DFT results

With rev-vdW-DF2, we obtain for As_{S} (site 1 of 4) in W₃SnS₄Se₄ (space group Pm, no. 6) (1 of 8 replaced) (remark: doubtful: it includes the strain energy of another functional's geometry) a substitution energy of 2.0 eV. Calculations on TlHgInBr5Cl (space group P1) with SevenNet-l3i5 (machine-learned potential) yield an elastic Debye temperature of 91.31 K. With HISS, we obtain for the (112̄0) face of Ga₂Al₂N₃P (space group R3m, no. 160) (film 4.9 angstroms in thickness) a calculated smallest direct gap of 2.209 eV. With GGA-PBEsol, we obtain for Au₄Li₂Pd (space group Immm, no. 71) an energy of formation of -0.4 eV per atom. With rev-vdW-DF2, we obtain for neutral Au_{Y} in Mg₃Y₃Au₂Ga (space group P6̄2m, no. 189) (supercell size: 27 atoms) a density of states within about 0.4 eV of the Fermi level of 0.606 states/eV per atom. With GGA-PBEsol, we obtain for LaYCu₂ (space group Fm3̄m, no. 225) a density of states within about 0.4 eV of the Fermi level of 0.902 states/eV per atom. Calculations on Sc₆PtTe₂ (space group P6̄2m, no. 189) with DFT-LDA yield a density of states within about 0.2 eV of the Fermi level of 1.285 states/eV per atom. Calculations on the (001) face of Nb₄GeSe₈ (space group F4̄3m, no. 216) (film 10.4 angstroms in thickness) with r²SCAN+SOC (remark: doubtful: it includes the strain energy of another functional's geometry) yield a surface energy of 0.3 J/m². With SCAN+rVV10, we obtain for neutral Xeᵢ in ordered Hf₀.₅Zr₀.₅GeAs (space group P4mm, no. 99) (24-atom supercell, elemental reference states) (remark: doubtful: it includes the strain energy of another functional's geometry) a defect formation energy of 7.9 eV. With DFT-LDA, we obtain for Ti2V10CrMo3 (space group Pmmm) a calculated band gap of 0.0 eV. Calculations on Ca_{Mg} (next to 12 Mg) in Mg₃Sc₂Ru (space group P4/mmm, no. 123) (1 of 27 replaced) with SOGGA yield a density of states within about 0.4 eV of the Fermi level of 0.469 states/eV per atom. With SCAN+rVV10, we obtain for Ba_{Sr} in strontium yttrium oxide (space group Cmcm, no. 63) (1 of 4 replaced) (remark: doubtful: it includes the strain energy of another functional's geometry) a substitution energy of 0.4 eV. With HSE, we obtain for ordered La₄Ge₂.₅Sn₀.₅ (space group I4̄, no. 82) a density of states within about 0.4 eV of the Fermi level of 0.314 states/eV per atom. Calculations on Ti4FeZn (space group P4/mmm) with GGA-PBEsol yield a density of states within about 0.4 eV of the Fermi level of 0.833 states/eV per atom. With r²SCAN, we obtain for the (010) face of KSr₂RuO₅ (space group Immm, no. 71) (film 6.1 angstroms in thickness) (remark: not the ground state) an ionization potential of 4.2 eV. Calculations on ordered Ta₀.₅Nb₀.₅CuAl (space group Amm2, no. 38) with r²SCAN+D3(BJ)+SOC yield a density of states within about 0.4 eV of the Fermi level of 0.642 states/eV per atom. Calculations on Rb₃CrH₆ (space group Fm3̄m, no. 225) with HSE yield a calculated band gap of 4.6 eV. Calculations on FeCo₂B (space group Pna2₁, no. 33) with PET-OMat-S (machine-learned potential) yield a bulk modulus of 214 GPa. Calculations on neutral V_{Se} (next to 3 Mg and 1 Mn) in BaMg₂MnSe₄ (space group Cmcm, no. 63) (32-atom supercell, elemental reference states) with MACE-MPA-0 (machine-learned potential) yield a defect formation energy of 3.2 eV. With HSE, we obtain for a film, in (101) orientation, of V₈Pt (approx. thickness: 11 Å, orientation: {310} (parent cubic basis), substitution: Ta for outermost V) (remark: doubtful: this k-mesh is coarse for a metal) a work function of 3.8 eV. With GGA-PBEsol, we obtain for Si substituting for Al (site 1 of 2) in Sc3In2Al3N8 (space group P2/m) (1 in 6) a substitution energy of 2.0 eV. With OFR2, we obtain for neutral V_{Sr} in SrCrNiP₂ (space group I4̄m2, no. 119) (25-atom supercell, elemental reference states) (remark: doubtful: it includes the strain energy of another functional's geometry) a defect formation energy of 2.3 eV. Calculations on HfVO₄ (space group P2/c, no. 13) with GGA-PBEsol yield a longitudinal speed of sound in a polycrystal of 6.843 km/s, a transverse speed of sound in a polycrystal of 3.562 km/s and an elastic Debye temperature of 548.3 K. Calculations on Cl_{Se} (site 3 of 4) in MgPb₂Se₃ (space group P3̄m1, no. 164) (1 of 18 replaced) with r²SCAN yield a substitution energy of -0.2 eV. With SCAN, we obtain for CaYB2O6 (space group R-3) a density of states within about 0.4 eV of the Fermi level of 0.513 states/eV per atom. With BEEF-vdW, we obtain for Fe_{Mo} (site 2 of 2) in ZrMo₂ReS₈ (space group Pmm2, no. 25) (1 of 4 replaced) a density of states within about 0.4 eV of the Fermi level of 0.386 states/eV per atom. With GGA-PBEsol, we obtain for NbAu2 (space group P6/mmm) a density of states within about 0.4 eV of the Fermi level of 0.357 states/eV per atom. Calculations on neutral V_{Al} in Pt₂Al (space group I4/mmm, no. 139) (supercell size: 27 atoms) with GGA-PBEsol yield a density of states within about 0.4 eV of the Fermi level of 0.381 states/eV per atom. Calculations on neutral Ag_{Al} (site 4 of 4) in AgGa₂Al₅ (space group C2/m, no. 12) (32-atom supercell, elemental reference states) with MS0 (remark: doubtful: it includes the strain energy of another functional's geometry) yield a defect formation energy of -0.2 eV. With MACE-MPA-0 (machine-learned potential), we obtain for the (010) face of HfTiSi (space group Pnma, no. 62) (film 9.1 angstroms in thickness) a surface energy of 2.1 J/m². With GGA-PBEsol, we obtain for the (001) surface of PdAu2Cu2Zn2 (space group C2/m) (6.3 Å film) a density of states within about 0.2 eV of the Fermi level of 0.372 states/eV per atom. Calculations on MgCu₂SiSTe₃ (space group Cm, no. 8) with PBE0 yield a volume of 25 Å³ per atom.